Computed values

Task: estimate the TASK on r2SCAN geometries result for zirconium-doped Zn2SnO4 (P4122) with Zr substituting on 3.12% of Zn sites (7.7×10²⁰ cm⁻³) (periodic supercell, dopant charge state q = 0, site next to 6 O, undoped r2SCAN cell parameters, site point group 2, SOC not included) (remark: the same calculation in HSE06 missed its lab check; another form is close in energy, and other methods may prefer it).
Answer: c-axis optical effective mass of the undoped host at the same electron density in the rigid-band approximation 0.482 m_0 and rigid-band optical mass m*_opt perpendicular to c of the undoped crystal at matched electron density 0.489 m_0

Q: What does r2SCAN give for InGaZnO4 (R3m) with As on 11.1% of the Zn sites (1.4×10²¹ cm⁻³) (crystal with Ga and Zn in separate layers, periodic array of neutral dopants, at the undoped r2SCAN lattice, site symmetry 1, no spin-orbit coupling) (remark: the same calculation in HSE06 missed its lab check; another form is close in energy, and other methods may prefer it)?
A: The c-axis optical effective mass of the undoped host at the same electron density in the rigid-band approximation is 0.519 m_0 and the rigid-band optical mass m*_opt perpendicular to c of the undoped crystal at matched electron density is 0.444 m_0.

Q: What does r2SCAN give for InGaZnO4 (space group R3m) with 1.56% Br substitution on the O sublattice (7.7×10²⁰ cm⁻³) (Ga/Zn layer-ordered crystal, charge-neutral dopants repeated periodically, Ga_1Zn_3-coordinated site, cell at the pristine-host r2SCAN lattice, spin-orbit omitted) (remark: the same calculation in HSE06 missed its lab check)?
A: The c-axis optical effective mass of the undoped host at the same electron density in the rigid-band approximation is 0.395 m_0 and the rigid-band optical mass m*_opt perpendicular to c of the undoped crystal at matched electron density is 0.389 m_0.

Task: estimate the HSE06 on r2SCAN geometries result for Zn2SnO4 (P4122) with 25% of the Sn sites occupied by Sb (3.1×10²¹ cm⁻³) (periodically doped with neutral impurities, r2SCAN cell parameters from before doping, excluding SOC) (remark: this method missed its lab check).
Answer: c-axis optical effective mass of the undoped host at the same electron density in the rigid-band approximation 0.556 m_0 and rigid-band optical mass m*_opt perpendicular to c of the undoped crystal at matched electron density 0.573 m_0

Q: What does LAK on r2SCAN geometries give for GaAlAs2 (P-4m2) at a substitutional Si doping level of 1.4×10²¹/cm³ (12.5% of Ga positions) (non-SOC calculation, ordered alloy host at its undoped r2SCAN lattice constants, periodic neutral impurity array) (remark: the same calculation in HSE06 missed its lab check)?
A: The c-axis optical effective mass of the undoped host at the same electron density in the rigid-band approximation is 0.424 m_0 and the rigid-band optical mass m*_opt perpendicular to c of the undoped crystal at matched electron density is 0.369 m_0.